Simulation summary

Sn2GeTeSe3 (P1, No. 1) | r2SCAN+SOC | density of states within about 0.4 eV of the Fermi level: 0.337 states/eV per atom
Mn3ZnC2 (P63/mmc, No. 194), spins alternating (11-20) planes | r²SCAN | density of states within about 0.4 eV of the Fermi level: 0.395 states/eV per atom | largest spin moment on one atom: 2.618 μB | energy relative to the ferromagnetic start: 48.36 meV per Mn atom
Mn3IrRhS8 (Cm, No. 8), at 4 GPa | r²SCAN | density of states within about 0.4 eV of the Fermi level: 0.168 states/eV per atom | spin polarisation near the Fermi level: 51.50 % | largest spin moment on one atom: 4.298 μB
Co6GaAl5 (Cmmm, No. 65), +1% biaxial strain in the (001) plane | r²SCAN | density of states within about 0.4 eV of the Fermi level: 0.480 states/eV per atom | energy relative to the unstrained cell: 2.591 meV/atom | mean in-plane stress, positive in tension: 3.571 GPa
Hf3Zr6Ti3Fe2Se4 (P31m, No. 157) | HSE | density of states within about 0.4 eV of the Fermi level: 0.474 states/eV per atom
Cu3AgAl3 (P1, No. 1), P1 order with 50% unlike pairs | AM05 | density of states within about 0.4 eV of the Fermi level: 0.291 states/eV per atom
MnF3 (Pm-3m), spins alternating (111) planes | OFR2 | density of states within about 0.4 eV of the Fermi level: 0.552 states/eV per atom | largest spin moment on one atom: 3.437 μB; vs observed: MnF3 (monoclinic, C2/c): ordered moment = 4 μB (for Mn, neutron diffraction)
HfSbTe4 (C2/m, No. 12), C2/m order with 67% unlike pairs | rev-vdW-DF2 | density of states within about 0.4 eV of the Fermi level: 0.453 states/eV per atom
Zr3VS3Se5 (P3m1, No. 156) | GAM (remark: doubtful: the average over energy may be far from the value at the Fermi level itself, and can even change the other way) | density of states within about 0.4 eV of the Fermi level: 0.407 states/eV per atom
FeCoC (P2/m, No. 10), spins 90° spiral | r²SCAN | density of states within about 0.4 eV of the Fermi level: 0.760 states/eV per atom | largest spin moment on one atom: 2.204 μB
Mg3HfRh8 (P3m1, No. 156) | MS-B86bl | density of states within about 0.4 eV of the Fermi level: 0.673 states/eV per atom
VW3O8 (Immm, No. 71), -3.6% uniaxial strain along [001], other dimensions held | GGA-PBEsol | density of states within about 0.4 eV of the Fermi level: 0.387 states/eV per atom | spin polarisation near the Fermi level: 3.51 % | largest spin moment on one atom: 0.637 μB | energy relative to the unstrained cell: 31.64 meV/atom | uniaxial stress, positive in tension: -26.81 GPa
PbSn2HgSe4 (P2/m) | SCAN | density of states within about 0.4 eV of the Fermi level: 0.285 states/eV per atom
MnFe2SiGe (Pmma) | GGA-PBEsol | density of states within about 0.4 eV of the Fermi level: 0.915 states/eV per atom | spin polarisation near the Fermi level: -23.85 % | largest spin moment on one atom: 2.363 μB | energy relative to the P2/m order: -0.010 meV/atom
Rh4AuMg3 (I41/amd, No. 141), at 10 GPa | GGA-PBEsol | density of states within about 0.4 eV of the Fermi level: 0.786 states/eV per atom
La2AsSe (Fmmm, No. 69) | DFT-LDA | density of states within about 0.4 eV of the Fermi level: 0.450 states/eV per atom
Hf4ZrS9Te (P3m1, No. 156), -1% biaxial strain in the (0001) plane | rev-vdW-DF2 | density of states within about 0.4 eV of the Fermi level: 0.181 states/eV per atom | energy relative to the unstrained cell: 2.264 meV/atom | mean in-plane stress, positive in tension: -1.597 GPa
Mo3W3Sn2 (R-3, No. 148) | HSE12 | density of states within about 0.4 eV of the Fermi level: 0.404 states/eV per atom
AuCu2GeTe4 (Ama2, No. 40) | GGA-PBEsol | density of states within about 0.4 eV of the Fermi level: 0.407 states/eV per atom | energy relative to the I-42m order: 8.520 meV/atom
Ta2TiSiC4 (P3m1, No. 156), P3m1 order with 30% unlike pairs | HSEsol | density of states within about 0.4 eV of the Fermi level: 0.274 states/eV per atom
Ga2B4N5Sb (P3m1, No. 156) | OFR2 | density of states within about 0.4 eV of the Fermi level: 0.183 states/eV per atom
Ni2In (Pnma) | r²SCAN | density of states within about 0.4 eV of the Fermi level: 0.738 states/eV per atom
Ir3RuO8 (Immm, No. 71), +1% uniaxial strain along [100] | r2SCAN-L | density of states within about 0.4 eV of the Fermi level: 0.484 states/eV per atom
In4ZnS3 (P2/c) | r²SCAN | density of states within about 0.4 eV of the Fermi level: 0.261 states/eV per atom
Pd3PtNi6 (Pm, No. 6), Pm order with 18% unlike pairs | HSE | density of states within about 0.4 eV of the Fermi level: 0.316 states/eV per atom | spin polarisation near the Fermi level: -30.66 % | largest spin moment on one atom: 1.294 μB
MoCoGe (Pnma, No. 62) | WC | density of states within about 0.4 eV of the Fermi level: 0.904 states/eV per atom
Fe3Co2PtNi6 (Pm) | DFT-LDA | density of states within about 0.4 eV of the Fermi level: 1.234 states/eV per atom | spin polarisation near the Fermi level: -29.20 % | largest spin moment on one atom: 2.584 μB
Pd7AgCuSn3 (Imm2, No. 44), on the lattice of Ni7AgCuSn3 | GGA-PBEsol | density of states within about 0.4 eV of the Fermi level: 0.324 states/eV per atom
Sc4BiSe3 (Cmmm, No. 65) | HSEsol | density of states within about 0.4 eV of the Fermi level: 0.421 states/eV per atom
TaWV2S8 (Pmm2, No. 25), spins ferromagnetic | BEEF-vdW | density of states within about 0.4 eV of the Fermi level: 0.436 states/eV per atom | spin polarisation near the Fermi level: -10.76 % | largest spin moment on one atom: 1.102 μB
V6AlGa (P-4m2, No. 115) | r²SCAN | density of states within about 0.4 eV of the Fermi level: 1.171 states/eV per atom | spin polarisation near the Fermi level: -12.49 % | largest spin moment on one atom: 0.610 μB
HfVPb3S10 (P3m1, No. 156) | HLE17 | density of states within about 0.4 eV of the Fermi level: 0.233 states/eV per atom | spin polarisation near the Fermi level: 75.62 % | largest spin moment on one atom: 2.124 μB